K$_2$BaMnBr$_6$ (potassium barium manganese bromide) [P$\bar{3}$m1] / PBEsol / CBM effective mass: 1.65 m₀
KBaSeI [P4/mmm] / PET-OMAD-S (machine-learned potential) / formation energy from the elements: -1.7 eV/atom
KRb₃BrCl₃F₄ [Amm2, orthorhombic] / PBEsol / CBM effective mass: 1.29 m₀
titanium dioxide(B) [C2/m], +1.5% axial strain along [001] at fixed cross-section / GFN1-xTB (tight binding) / total energy per atom referenced to zero strain: 1.806 meV per atom / σ$_{uniaxial}$ (tensile > 0): 3.537 GPa